Within WC, Ag6AlMg in P4/mmm is found to have a density of states within about 0.2 eV of the Fermi energy of 0.294 states/eV per atom.
Ni2O6Sr in P-31m (constrained to the SrPt2O6 lattice) was studied in DFT-PBEsol, where its density of states within about 0.2 eV of the Fermi energy equals 0.866 states/eV per atom, its spin polarisation in the vicinity of the Fermi level equals -93.45 %, its G_Hill equals 31.02 GPa, its aggregate Young's modulus Y (VRH) equals 76.07 GPa, its elastic stiffness constant C11 equals 115.0 GPa and its elastic stiffness constant C12 equals 30.18 GPa.